crystal  system  method  remark  harmonic wavenumber [cm-1]  harmonic wavenumber with D in place of H [cm-1]
amorphous SiO2 with a surface OH density of 4.1 nm⁻²  band of the O-H stretch of hydrogen-bonded OH bonded to Si (the higher in wavenumber of 2 such; one mode per cell) at the reacting site before the step O-H* + SiMe3(NC4H8) → O-SiMe2(NC4H8)* + CH4, supercell cross-section 1.5 nm²  r²SCAN+rVV10  such values missed their lab check in r2SCAN+rVV10; one small patch, and a learned potential made the glass  3607  2626